Compound, Space group, Case, Functional, Remark, Result
Ba6SbO4(AsO4)3, R3m, -, DFT-r2SCAN, -, crystal density 5.61 g/cm³; formation energy with respect to competing phases 22 meV atom⁻¹; atomisation energy per atom 5.12 eV atom⁻¹
Ca3AlP3, Pnma, -, DFT-r2SCAN, -, formation energy per atom -1.28 eV atom⁻¹
hafnium zirconium oxide (Hf2ZrO), Cc, (3 1 -1) surface plane, DFT-r2SCAN, -, E_surf 2.03 J/m²
Na2LiTi3As3, P63/mcm, -, DFT-r2SCAN, -, largest local moment 1.14 μB; net magnetization 0.00 T; abs((N_↑ − N_↓)/(N_↑ + N_↓)) at EF 0.00 %; energy of the lowest non-ferromagnetic order relative to the ferromagnetic state -6 meV per magnetic atom
TlBaHfTaO6, F-43m, -, DFT-r2SCAN, -, "theoretical smallest direct band-gap energy Eg,dir 2.45 eV"
Cu2CdGeTeS3, Cm, -, DFT-r2SCAN, -, crystal density 5.11 g/cm³; formation energy with respect to competing phases 41 meV atom⁻¹; atomisation energy per atom 3.39 eV atom⁻¹
Fe6AlGe, Pmmn, -, DFT-r2SCAN, -, magnetic moment per atom 1.86 Bohr magnetons per atom
CoCu2Be8Al intermetallic, R3m, -, DFT-r2SCAN, -, crystal density 4.47 g/cm³; formation energy with respect to competing phases 33 meV atom⁻¹; atomisation energy per atom 4.08 eV atom⁻¹; Fermi-level density of states 0.19 per eV per atom
Tb6ThSe8, Cmmm, (101) surface, DFT-r2SCAN, -, adsorption energy E_ads of H at the r2SCAN level -0.16 eV
Ni2Ge2Se3S, Fmm2, -, DFT-r2SCAN, -, K0 58 GPa
Y5SiTe4, I4/m, -, r2SCAN+rVV10, -, theoretical band gap 0.00 eV
LaNi4 intermetallic, R-3m, -, DFT-PBEsol, the magnetic order is undecided, magnetic moment per atom 0.15 Bohr magnetons per atom
tin oxide (Sn5O6), P21/c, -, DD-RSH-CAM with spin-orbit coupling, -, theoretical band gap 2.43 eV
TaVS4, Pmc21, -, r2SCAN+rVV10, -, formation energy per atom -1.15 eV atom⁻¹
CsTbTeCl2, Pnma, -, DFT-HSE06, 4f levels left out, "theoretical smallest direct band-gap energy Eg,dir 2.59 eV"
scandium titanium nitride (Sc5Ti4N7), R-3m, -, DFT-r2SCAN, -, G-modulus 131 GPa; Young's modulus of elasticity 324 GPa
Cu16MgGa6ZrB8S32, P-4, -, r2SCANh, -, theoretical band gap 1.59 eV
CeCoGa intermetallic, Pnma, -, DFT-r2SCAN, -, K0 70 GPa
Ca2MgGeO, Imma, -, DFT-HSE06, -, theoretical band gap 0.00 eV
thulium gallium oxide (Tm3GaO6), Cmc21, (1 1 0) surface plane, DFT-r2SCAN, 4f levels left out, ionization potential 5.82 eV
AgZnAsO4, P63, -, DFT-HSE06, -, theoretical band gap 2.78 eV
TiCd3 intermetallic, P63/mmc, (0001) surface plane, "learned potential, on a structure that it relaxed and DFT didn't", -, "MLIP adsorption energy of H (MLIP-relaxed structure, no DFT relaxation) 0.25 eV; OH adsorption energy E_ads by machine-learned force field (MLFF-optimised geometry, not re-optimised with DFT) -0.24 eV; H adsorption energy minus OH adsorption energy from a machine-learned potential (geometry optimised with that potential, not DFT) 0.49 eV"
Mg3Rh2Cu2CdSb4, P-4m2, -, RPBE, -, Ead of H using RPBE -0.21 eV
BaLuGaTaN3, Cmcm, -, DFT-r2SCAN, -, formation energy per atom -1.30 eV atom⁻¹